{"compound": "isolated Ni adatom on Ni(111) biaxially compressed by 3%", "method": "RPBE", "adatom–Ni bond length (shortest) at the most stable site [angstrom]": 2.32, "z_ad − z_top(clean) at the lowest-energy site [angstrom]": 1.85, "Bader charge at the most stable site [e]": 0.11, "magnitude of the Hirshfeld atomic spin population N↑ − N↓ of the adatom at the minimum-energy site [Bohr magnetons]": 0.90, "hcp−fcc hollow-site energy difference [eV]": 0.015}